r2SCAN+rVV10 run on CuNaS₄Y₂ (space group Cmcm) finished: electron effective mass = 0.74 m₀
revTPSS run on HfO₆Pb₂Sn (space group P4/mmm) finished: electron effective mass = 0.27 m₀